When SrReSi (P4/nmm) is calculated with DFT-r2SCAN, the V/N is 24 Å³ per atom.
We ran DFT-HSE06 on BaThP2O8 (C2/c) and found that its unit-cell edge length a is 12.75 Å, its cell parameter along the b axis is 5.448 Å and its unit-cell edge length c is 9.628 Å.
When AlB2SbAs2 (Cm) is calculated with DFT-r2SCAN (remark: doubtful: it relaxed to a cell whose proportions differ from the given one's by over 8%), the bulk modulus B is 94 GPa.
When YNbN2O (Pmc21) is calculated with DFT-PBEsol, the electron band mass is 1.00 m0.